Calculated properties

monoclinic AlGa5PAs5 in Pm, monoclinic by GGA-PBE -> formation energy from the elements -0.38 eV atom⁻¹
rock-salt CdS in Fm-3m, started as Pmmn by r²SCAN+rVV10 (remark: doubtful: it includes the strain energy of another functional's geometry) -> formation energy from the elements -0.77 eV atom⁻¹ [experimental value: CdS (α (hexagonal), P63mc): formation enthalpy -162 kJ/mol (298 K)]
NdMn2AlSn in P4/nmm by GGA-PBE -> average volume per atom 21.3 A^3/atom
trigonal Zn5CdSeTe5 in P3m1, trigonal by GGA-PBEsol -> electron effective mass m* 0.09 m0